Computed values

According to DFT-r2SCAN, a neutral O vacancy defect (next to 2 Cr and 1 Te) in MnCr2TeO8 [Cmmm, #65] (24-site supercell) (remark: not the ground state; doubtful: the average over energy may be far from the value at the Fermi level itself, and can even change the other way) has a spin polarization ratio near the Fermi energy of 93.81 %.
At the HSE12s level, TiFe2Al5 (100) [I4/mmm, #139] (3.9 Å thick) shows a spin polarization ratio near the Fermi energy of 4.59 % and a maximum site-projected spin moment of 2.990 μB.
According to DFT-PBEsol, Y substituting for U in URuSi [Pnma, #62] (site fraction 1/8) has a spin polarization ratio near the Fermi energy of 22.66 %, a net μ_spin per cell of 7.252 μB and a maximum site-projected spin moment of 1.282 μB.
According to DFT (LDA), Pt3Ni (110) [Pmmm, #47] (4.4 Å thick) (remark: doubtful) has a spin polarization ratio near the Fermi energy of -36.61 %.
At the DFT-PBEsol level, Cu substituting for Pd (next to 3 Co and 9 Pd) in Co2PdNi [P3m1, #156] (25% Cu doping) shows a spin polarization ratio near the Fermi energy of -60.48 %, a net μ_spin per cell of 16.58 μB and a maximum site-projected spin moment of 1.818 μB.
At the DFT-HSE06 level, a neutral Si vacancy (site 3 of 3) in Y2Co4Si3P [P4mm] (40-atom cell) (remark: doubtful: the average over energy may be far from the value at the Fermi level itself, and can even change the other way) shows a spin polarization ratio near the Fermi energy of 5.81 %.
According to DFT-HSE06, Nb6MoCr (100) [I4/mmm, #139] (6.8 Å thick) has a spin polarization ratio near the Fermi energy of 14.45 % and a maximum site-projected spin moment of 3.349 μB.
According to DFT-r2SCAN, the (0001) surface of EuHg3 [P63/mmc] (7.6 Å film) (remark: not the ground state) has a spin polarization ratio near the Fermi energy of 26.84 % and a maximum site-projected spin moment of 7.067 μB.
At the optB88-vdW level, neutral Hf on the Pd site (site 2 of 5) in HfMnPd14 [P4/mmm, #123] (32-site supercell) shows a spin polarization ratio near the Fermi energy of -0.87 %, a net μ_spin per cell of 8.461 μB and a maximum site-projected spin moment of 3.924 μB.
At the optB88-vdW level, Co substituting for Mn in Cu3Au-type MnPt3 (site fraction 1/8) shows a spin polarization ratio near the Fermi energy of 13.06 %, a net μ_spin per cell of 32.24 μB and a maximum site-projected spin moment of 3.696 μB.
According to DFT-r2SCAN, Mn substituting for Bi in Mg4Ag5Bi [P4/mmm, #123] (site fraction 1/4) has a spin polarization ratio near the Fermi energy of -7.53 %, a net μ_spin per cell of 4.718 μB and a maximum site-projected spin moment of 4.570 μB.
At the DFT (LDA) level, the (111) surface of Fe3As [Pm-3m] (4.1 Å film) (remark: doubtful) shows a spin polarization ratio near the Fermi energy of -0.61 %.
According to DFT-r2SCAN, Fe substituting for Co in HfTiMoCo [F-43m, #216] (site fraction 1/8) has a spin polarization ratio near the Fermi energy of -11.23 % and a maximum site-projected spin moment of 2.896 μB.
At the DFT-PBEsol level, TiIrCoAl [F-43m, #216] (remark: doubtful: the average over energy may be far from the value at the Fermi level itself, and can even change the other way) shows a spin polarization ratio near the Fermi energy of 38.96 %.
According to vdW-DF-cx, MnPt4Ni5 (110) [P4/m, #83] (8.4 Å thick) (remark: doubtful) has a spin polarization ratio near the Fermi energy of -30.07 %.
At the DFT-r2SCAN level, S substituting for P (site 1 of 4) in CrSi4P4 [P1] (1 in 16) (remark: doubtful: the average over energy may be far from the value at the Fermi level itself, and can even change the other way) shows a spin polarization ratio near the Fermi energy of -92.90 %.
At the r2SCAN+D3(BJ)-ATM level, Nb substituting for Ti in Sr3Ti2RuO9 [Cmmm, #65] (site fraction 1/4) (remark: doubtful) shows a spin polarization ratio near the Fermi energy of -73.81 %.
According to DFT (LDA), Pb substituting for Si (site 2 of 2) in CaZrMn4Si4 [P4/mmm, #123] (site fraction 1/16) (remark: doubtful: the average over energy may be far from the value at the Fermi level itself, and can even change the other way) has a spin polarization ratio near the Fermi energy of -8.83 %.
According to DFT-r2SCAN, the (11-20) surface of FeCo3Pd2 [P3m1] (3.9 Å film) (remark: doubtful) has a spin polarization ratio near the Fermi energy of -64.48 %.
At the DFT-PBEsol level, Y substituting for Am in americium monoantimonide (AmSb) [R-3m, #166] (site fraction 1/14) shows a spin polarization ratio near the Fermi energy of 6.72 %, a net μ_spin per cell of 6.309 μB and a maximum site-projected spin moment of 6.217 μB.
According to r2SCAN+D3(BJ), a neutral V-on-Cu antisite in AgCu3V4O12 [Im-3] (40-atom cell) has a spin polarization ratio near the Fermi energy of 95.27 %, a net μ_spin per cell of 4 μB and a maximum site-projected spin moment of 1.110 μB.
According to r2SCAN+rVV10, Fe substituting for Ru in Sc3Ru2Co [C2/m, #12] (site fraction 1/8) has a spin polarization ratio near the Fermi energy of -28.35 % and a maximum site-projected spin moment of 3.122 μB.
At the DFT-r2SCAN level, Ti4VIr3 (100) [I4/mmm, #139] (4.3 Å thick) shows a spin polarization ratio near the Fermi energy of -2.79 % and a maximum site-projected spin moment of 2.507 μB.
According to DFT-PBEsol, Gd substituting for In in fluorite-type AuIn2 (site fraction 1/16) has a spin polarization ratio near the Fermi energy of -26.17 %, a net μ_spin per cell of 7.29 μB and a maximum site-projected spin moment of 7.008 μB.
At the DFT (LDA) level, Mn substituting for Hf in AlB2-type HfB2 [P6/mmm] (1 in 8) (remark: doubtful) shows a spin polarization ratio near the Fermi energy of 22.18 %.
According to DFT (LDA), Se substituting for S (next to 1 Cr and 2 Sb) in Sb2CrS6 [P-1, #2] (site fraction 1/24) (remark: doubtful: the average over energy may be far from the value at the Fermi level itself, and can even change the other way) has a spin polarization ratio near the Fermi energy of -0.76 %.
At the DFT-PBEsol level, ErCrO4 [I4_1/a, #88] (remark: doubtful: differences from other cells or methods may come from unequal k-meshes, smearings or other settings) shows a spin polarization ratio near the Fermi energy of -39.77 %.
At the DFT-PBEsol level, the (110) surface of MnPd2Sn [Fm-3m] (6.7 Å film) (remark: doubtful) shows a spin polarization ratio near the Fermi energy of -9.34 %.
According to DFT-PBEsol, TaFePt2 (100) [I4/mmm, #139] (3.8 Å thick) (remark: doubtful) has a spin polarization ratio near the Fermi energy of 10.04 %.
At the DFT-PBEsol level, Cr on a lattice site in fcc copper (site fraction 1/27) (remark: doubtful) shows a spin polarization ratio near the Fermi energy of -0.38 %.
According to DFT-r2SCAN, rhombohedral perovskite LaNiO3 has a spin polarization ratio near the Fermi energy of 90.90 %.
According to DFT-PBEsol, vanadium substituting for Ti (site 1 of 2) in Ti3Ni13 [P-6m2, #187] (16.7% V doping) has a spin polarization ratio near the Fermi energy of -19.22 %.